formula; symmetry; case; method; remark; result
3C-silicon carbide; F4̄3m; vacant carbon site next to interstitial hydrogen, 3C polytype, charge 0, spin 1/2, about C2v symmetry, nucleus: Si with 4 C at 1.89 Å, 3.01 Å from the atom with the most spin, mean of 2 alike; DD-PBE0 on HSE06 geometries; -; Voronoi spin population of the atom 0.017 electrons
beta-gallium oxide; C2/m; carbon-on-oxygen substitution next to interstitial hydrogen, charge 0, spin 1/2, on the O site with 3 Ga at a mean 1.91 Å, about Cs symmetry, nucleus: O with 3 Ga at 1.84 to 1.94 Å, 3.0 Å from the atom with the most spin, mean of 2 alike; DD-PBE0 on HSE06 geometries; this charge is never the stable one; "¹⁷O Fermi contact term -7.13 MHz; uniaxial hyperfine constant b of the oxygen-17 nucleus (A∥ = a + 2b) -2.68 MHz; ¹⁷O C_Q 6.71 MHz; Voronoi spin population of the atom 0.014 electrons"
reaction Cu(acac)2* → Cu(CH3C(O)CHC(CH2)O)(acac)* + H* on Al-terminated θ-CuAl2(001) precovered with 1.1 acac per nm²; -; 1.83 nm² cell, acac: acetylacetonate; harmonic transition-state theory on RPBE//rev-vdW-DF2; may be too fast, as any rise to the separated fragments isn't counted; log10 γ (reaction probability per gas-phase collision with the surface, no blocking by the layer, 300 °C) -0.3
neutral Ca atom interacting with a neutral Hg atom in vacuum; -; lowest electronic state found, relative to the separate atoms; scalar-relativistic ωB97M-V; not checked against measurements; "interaction energy at a separation of 1.3 Å 52.20 eV; interaction energy at a separation of 1.4 Å 36.32 eV; interaction energy at a separation of 1.5 Å 25.73 eV; interaction energy at a separation of 1.6 Å 18.57 eV; interaction energy at a separation of 1.8 Å 9.971 eV; interaction energy at a separation of 2 Å 5.554 eV"
gaseous RhF3⁻; -; doublet, anion of: rhodium trifluoride; B2GP-PLYP-D3(BJ)//ωB97X-D3(BJ); a ground state's spin is unsure; ΔE_el(doublet → quartet) -0.04 eV
Ta₃Ru₅B₂; P4/mbm; r2SCAN structure; r2SCAN; -; "product of bulk resistivity and electron mean free path for current along a, with constant mean free path 243 ×10⁻¹⁶ Ω m²; product of bulk resistivity and electron mean free path for current along c, with constant mean free path 15.3 ×10⁻¹⁶ Ω m²; ρ·λ (constant-MFP model, with ρ taken as 3/Tr σ) 40.8 ×10⁻¹⁶ Ω m²"
the gas-phase reaction MgHCl → MgCl + H; -; -; CCSD(T)//PBE0-D3(BJ); not checked against measurements; bond-breaking enthalpy at 298 K 291.6 kJ/mol
free-standing (010) slab of polar orthorhombic (Pca21) HfO₂ with 6 cation layers; -; polar axis c, with 2 H2O taken up on each face per 26 Å² cell; r²SCAN+rVV10; this method missed its lab check; "surface energy γ (mean of both faces, relative to the crystal and free H2O at 0 K) -0.14 J m⁻²; ΔE_ads per H₂O vs. the bare slab (exothermic if negative) -2.027 eV"